Simulation summary

Formula, System, Method, Remark, Result
clean (110) surface of InP, "S atom (in F3S, which has no bond to the surface; bonded to 3 F) of reacted SF6 (split into F3S (with no bond to the surface), 2 × F (on In) and F (on P)), coverage 0.68 per nm²", PBEsol ΔSCF on r²SCAN+rVV10 geometries, "its lab check passed, but had no case like this; other products may be lower; less sure, as electrons probably drifted into a level that the hole pulls down; a charge-transfer final state, so the main line may lie higher; functionals disagree widely", "core-level S 2p3/2 binding energy (from the vacuum level of the adsorbate-free surface, calibrated to one measured line) 174.11 eV"
clean NiSi(010) slab (Miller indices referred to the Pnma cell with b shortest), "S atom (bonded to 4 F, and to 2 Si of the surface) of intact adsorbed SF4, coverage 0.89 per nm²", r²SCAN ΔSCF on r²SCAN+rVV10 geometries, "its lab check passed, but had no case like this; the thin slab distorts; the surface is metastable, as it has a lower form; at best metastable, as a reacted form is lower", "core-level S 2p3/2 binding energy (from the Fermi level, calibrated to one measured line) 166.96 eV"
bare zinc-blende ZnS(110), "surface S atom (bonded to Zn, and to Si of the adsorbate; 1.8 Å above the adsorbate-free surface's top heavy atom) beside reacted SiCl4 (split into Cl3Si (on S and Zn) and Cl (on Zn)), coverage 0.82 per nm²", r²SCAN ΔSCF on r²SCAN+rVV10 geometries, "its lab check passed, but had no case like this; other products may be lower", "core-level S 2p3/2 binding energy (from the vacuum level of the adsorbate-free surface, calibrated to one measured line) 166.90 eV; core-level S 2p3/2 binding-energy shift (relative to the substrate's own line) -0.19 eV; initial-state part of the S 2p3/2 shift (relative to the substrate's own line) -0.88 eV; final-state (screening) part of the S 2p3/2 shift (relative to the substrate's own line) 0.69 eV"
monoclinic HfO2(-111) fluorinated to 18.3 F atoms/nm², "S atom (in F3S, which has no bond to the surface; bonded to 3 F) of reacted SF4 (split into F3S (with no bond to the surface) and F (on Hf)), coverage 0.76 per nm²", HSE06 ΔSCF on r²SCAN+rVV10 geometries, "its lab check passed, but had no case like this; the surface is metastable, as it has a lower form; other products may be lower; less sure, as electrons probably drifted into a level that the hole pulls down; functionals disagree widely", "core-level S 2p3/2 binding energy (from the vacuum level of the adsorbate-free surface, calibrated to one measured line) 178.67 eV"